First-principles data

Task: estimate the r2SCAN meta-GGA result for Ti2Mn2RhIrAl2 (P-4m2, tetragonal).
Answer: states at the Fermi level per eV per atom of its element (Ti 3d) 0.25, states at the Fermi level per eV per atom of its element (Mn 3d) 0.53, states at the Fermi level per eV per atom of its element (Rh 4d) 0.13, states at the Fermi level per eV per atom of its element (Ir 5d) 0.12 and states at the Fermi level per eV per atom of its element (Al 3p) 0.049

Q: What does r2SCAN meta-GGA give for La2Co5B4 (C2/m)?
A: The states at the Fermi level per eV per atom of its element (La 5d) is 0.27, the states at the Fermi level per eV per atom of its element (La 4f) is 0.066, the states at the Fermi level per eV per atom of its element (Co 3d) is 0.72 and the states at the Fermi level per eV per atom of its element (B 2p) is 0.20.

Q: What does r2SCAN meta-GGA give for La4Ge3 (I-43d, cubic)?
A: The states at the Fermi level per eV per atom of its element (La 5d) is 0.033, the states at the Fermi level per eV per atom of its element (La 4f) is 0.003, the states at the Fermi level per eV per atom of its element (Ge 4s) is 0.001 and the states at the Fermi level per eV per atom of its element (Ge 4p) is 0.009.

Task: estimate the r2SCAN meta-GGA result for half-Heusler YbPtSb.
Answer: states at the Fermi level per eV per atom of its element (Yb 5d) 0.35, states at the Fermi level per eV per atom of its element (Yb 4f) 3.94, states at the Fermi level per eV per atom of its element (Pt 5d) 0.23, states at the Fermi level per eV per atom of its element (Sb 5s) 0.014 and states at the Fermi level per eV per atom of its element (Sb 5p) 0.35